Q: What does HSE06 give for a complex of a N-for-O substitution and a Zn-for-Ga substitution in β-Ga2O3 (No. 12) (remark: N_O–Zn_Ga(+6) is lower with its parts further apart; N_O–Zn_Ga(+6) may not be converged; the host may rearrange around N_O–Zn_Ga(+4))?
A: The (4+/6+) charge transition level above the VBM is 0.37 eV and the (4+/6+) charge transition level below the CBM is 3.82 eV.

Task: estimate the r2SCAN with HSE06 band edges result for Ge on the Se site in olivine-type Mg2GeSe4 (8d: 0.17, 0.52, 0.25).
Answer: (2+/3+) charge transition level above the VBM 0.18 eV, (2+/3+) charge transition level below the CBM 2.24 eV, (0/2+) charge transition level above the VBM 1.18 eV, (0/2+) charge transition level below the CBM 1.25 eV, (1−/0) charge transition level above the VBM 1.95 eV and (1−/0) charge transition level below the CBM 0.48 eV

Q: What does HSE06 give for Ti on the Ca site in orthorhombic Ca2TiO4 (No. 62) (4a position with (x, y, z) = (0, 0, 0))?
A: The (1+/2+) charge transition level above the VBM is 2.74 eV, the (1+/2+) charge transition level below the CBM is 3.09 eV, the (0/1+) charge transition level above the VBM is 4.60 eV and the (0/1+) charge transition level below the CBM is 1.23 eV.

Task: estimate the PBE0 result for a complex of a Li-for-Zn substitution and interstitial F in monoclinic InGaZnO4 (No. 10) (alloy in an ordered configuration) (remark: Li_Zn–F_i can rearrange into a lower defect).
Answer: (2−/1−) charge transition level above the VBM 1.87 eV

Q: What does r2SCAN with HSE06 band edges give for a vacant Sb site in rhombohedral Ba2LaSbO6 (No. 148) (remark: further charges may be stable)?
A: The (2+/3+) charge transition level above the VBM is 1.27 eV, the (2+/3+) charge transition level below the CBM is 4.58 eV, the (1+/2+) charge transition level above the VBM is 1.61 eV, the (1+/2+) charge transition level below the CBM is 4.24 eV, the (1−/1+) charge transition level above the VBM is 2.03 eV and the (1−/1+) charge transition level below the CBM is 3.82 eV.

Q: What does HSE06 give for interstitial H in tetragonal ordered Mg0.25Zn0.75Se (No. 121)?
A: The (1−/1+) charge transition level above the VBM is 1.80 eV and the (1−/1+) charge transition level below the CBM is 0.88 eV.

Q: What does HSE06 give for Pr on the Rb site in triclinic Rb3Pr3P4S16 (No. 2) (crystallographic site 2i, (x, y, z) = (0.23, 0.42, 0.65)) (remark: further charges may be stable; 4f levels left out)?
A: The (0/2+) charge transition level above the VBM is 2.03 eV and the (0/2+) charge transition level below the CBM is 1.24 eV.

Q: What does r2SCAN give for a complex of a vacant O site and interstitial H in orthorhombic HfO2 (No. 29)?
A: The (3−/1−) charge transition level above the VBM is 4.68 eV.